When wurtzite GaN with Zn on 4.17% of the cation sites and Nb on 2.08% of the cation sites (stress-free, one quasi-random Ga45Zn2NbN48 cell, uniform polarization reversal through the layered hexagonal structure) is calculated with DFT (LDA) (remark: the same calculation in r2SCAN+rVV10 missed its lab check; real films switch at far lower fields), the homogeneous-switching coercive field from the path's steepest slope, forward is 36.7 MV/cm and the ideal coercive field from the steepest point of the switching energy profile, backward is 36.8 MV/cm.
When In-substituted wurtzite GaN (33.3% cation-site substitution) ((0001) film with εxx = εyy = -2% in the film plane, one Ga32In16N48 SQS supercell, all dipoles reversed together via the layered hexagonal structure) is calculated with DFT (LDA) (remark: the same calculation in r2SCAN+rVV10 missed its lab check; real films switch at far lower fields), the homogeneous-switching coercive field from the path's steepest slope, forward is 51.9 MV/cm and the ideal coercive field from the steepest point of the switching energy profile, backward is 52.5 MV/cm.
We ran r2SCAN+rVV10 on polar orthorhombic (Pca21) HfO2 with Ta on 6.25% of the cation sites and N on 3.12% of the anion sites (stress-free, one quasi-random Hf30Ta2O62N2 cell, uniform polarization reversal with oxygen crossing the cation planes, through Pbcm) (remark: this method missed its lab check; real films switch at far lower fields) and found that its homogeneous-switching coercive field from the path's steepest slope, forward is 17.7 MV/cm and its ideal coercive field from the steepest point of the switching energy profile, backward is 17.6 MV/cm.
We ran r2SCAN+rVV10 on polar orthorhombic (Pca21) ZrO2 with Cd on 6.25% of the cation sites and compensating vacancies on 3.12% of the O sites (stress-free, one quasi-random Zr30Cd2O62 cell, uniform polarization reversal through the tetragonal structure) (remark: this method missed its lab check; real films switch at far lower fields) and found that its homogeneous-switching coercive field from the path's steepest slope, forward is 7.9 MV/cm and its ideal coercive field from the steepest point of the switching energy profile, backward is 3.4 MV/cm.
When polar orthorhombic Hf0.5Zr0.5O2 (space group Pca2₁) ((111) layer under equibiaxial strain of -2%, one Hf16Zr16O64 special quasi-random cell, domain-wall-free switching with interchange of spacer and polar sublayers) is calculated with DFT-r2SCAN (remark: the same calculation in r2SCAN+rVV10 missed its lab check; real films switch at far lower fields), the homogeneous-switching coercive field from the path's steepest slope, forward is 10.4 MV/cm and the ideal coercive field from the steepest point of the switching energy profile, backward is 10.4 MV/cm.
We ran r2SCAN+rVV10 on polar orthorhombic (Pca21) Hf0.5Zr0.5O2 with Ca on 3.12% of the cation sites and compensating vacancies on 1.56% of the O sites ((001) film at +2% biaxial strain, one quasi-random Zr16Hf15CaO63 cell, uniform polarization reversal with oxygen crossing the cation planes, through Pbcm) (remark: this method missed its lab check; real films switch at far lower fields) and found that its homogeneous-switching coercive field from the path's steepest slope, forward is 16.1 MV/cm and its ideal coercive field from the steepest point of the switching energy profile, backward is 16.0 MV/cm.
When Pca2₁ ZrO2 with 6.25% Al on cation sites, compensated by vacancies on 1.56% of O sites ((001) film, 0% biaxial strain, Zr30Al2O63 SQS cell, homogeneous polarization switching via Pbcm with O crossing the cation planes) is calculated with DFT (LDA) (remark: the same calculation in r2SCAN+rVV10 missed its lab check; real films switch at far lower fields), the homogeneous-switching coercive field from the path's steepest slope, forward is 17.1 MV/cm and the ideal coercive field from the steepest point of the switching energy profile, backward is 13.7 MV/cm.
We ran DFT (LDA) on the polar Pca2₁ phase of Hf0.5Zr0.5O2 with 6.25 cat.% Ca and 12.5 cat.% Nb (zero stress, single Hf13Zr13Nb4Ca2O64 SQS, homogeneous polarization switching via the tetragonal phase) (remark: the same calculation in r2SCAN+rVV10 missed its lab check; the tetragonal structure is no minimum here, so the path may pass by others; real films switch at far lower fields) and found that its homogeneous-switching coercive field from the path's steepest slope, forward is 9.8 MV/cm and its ideal coercive field from the steepest point of the switching energy profile, backward is 14.0 MV/cm.
When Pca2₁ ZrO2 with 3.12% Mg on cation sites, compensated by vacancies on 1.56% of O sites ((001) film, +2% biaxial strain, Zr31MgO63 SQS cell, homogeneous polarization switching via Pbcm with O crossing the cation planes) is calculated with DFT (LDA) (remark: the same calculation in r2SCAN+rVV10 missed its lab check; real films switch at far lower fields), the homogeneous-switching coercive field from the path's steepest slope, forward is 13.5 MV/cm and the ideal coercive field from the steepest point of the switching energy profile, backward is 13.5 MV/cm.
When polar orthorhombic (Pca21) Hf0.5Zr0.5O2 with Sc on 6.25% of the cation sites and compensating vacancies on 1.56% of the O sites ((001) film at -2% biaxial strain, one quasi-random Hf15Zr15Sc2O63 cell, uniform polarization reversal with oxygen crossing the cation planes, through Pbcm) is calculated with DFT (LDA) (remark: the same calculation in r2SCAN+rVV10 missed its lab check; real films switch at far lower fields), the homogeneous-switching coercive field from the path's steepest slope, forward is 20.4 MV/cm and the ideal coercive field from the steepest point of the switching energy profile, backward is 20.1 MV/cm.
When polar orthorhombic Hf0.25Zr0.75O2 (space group Pca2₁) (σ = 0, Zr24Hf8O64 SQS (one configuration), homogeneous P reversal through Pbcm, O anions traversing the metal planes) is calculated with DFT (LDA) (remark: the same calculation in r2SCAN+rVV10 missed its lab check; real films switch at far lower fields), the homogeneous-switching coercive field from the path's steepest slope, forward is 15.2 MV/cm and the ideal coercive field from the steepest point of the switching energy profile, backward is 15.2 MV/cm.
We ran DFT (LDA) on Gd-substituted wurtzite GaN (16.7% cation-site substitution) ((0001) film with εxx = εyy = +2% in the film plane, one Ga40Gd8N48 SQS supercell, all dipoles reversed together via the layered hexagonal structure) (remark: the same calculation in r2SCAN+rVV10 missed its lab check; real films switch at far lower fields) and found that its homogeneous-switching coercive field from the path's steepest slope, forward is 31.5 MV/cm and its ideal coercive field from the steepest point of the switching energy profile, backward is 31.6 MV/cm.
When Pca2₁ HfO2 with 3.12% Ca on cation sites, compensated by vacancies on 1.56% of O sites ((111) film, -1% biaxial strain, Hf31CaO63 SQS cell, homogeneous polarization switching via the tetragonal phase) is calculated with DFT (LDA) (remark: the same calculation in r2SCAN+rVV10 missed its lab check; real films switch at far lower fields), the homogeneous-switching coercive field from the path's steepest slope, forward is 14.3 MV/cm and the ideal coercive field from the steepest point of the switching energy profile, backward is 12.4 MV/cm.
When wurtzite GaN with Zn on 4.17% of the cation sites and Ti on 4.17% of the cation sites (stress-free, one quasi-random Ga44Zn2Ti2N48 cell, uniform polarization reversal through the layered hexagonal structure) is calculated with DFT (LDA) (remark: the same calculation in r2SCAN+rVV10 missed its lab check; real films switch at far lower fields), the homogeneous-switching coercive field from the path's steepest slope, forward is 37.6 MV/cm and the ideal coercive field from the steepest point of the switching energy profile, backward is 36.8 MV/cm.
When polar orthorhombic (Pca21) HfO2 with Sc on 6.25% of the cation sites and Nb on 6.25% of the cation sites (stress-free, one quasi-random Hf28Sc2Nb2O64 cell, uniform polarization reversal through the tetragonal structure) is calculated with DFT (LDA) (remark: the same calculation in r2SCAN+rVV10 missed its lab check; real films switch at far lower fields), the homogeneous-switching coercive field from the path's steepest slope, forward is 19.0 MV/cm and the ideal coercive field from the steepest point of the switching energy profile, backward is 19.2 MV/cm.
We ran DFT-PBEsol on Ce-alloyed polar Pca2₁ ZrO2 with Ce on 3.12% of cation sites (zero stress, single Zr31CeO64 SQS, homogeneous polarization switching via the tetragonal phase) (remark: the same calculation in r2SCAN+rVV10 missed its lab check; real films switch at far lower fields) and found that its homogeneous-switching coercive field from the path's steepest slope, forward is 9.6 MV/cm and its ideal coercive field from the steepest point of the switching energy profile, backward is 9.6 MV/cm.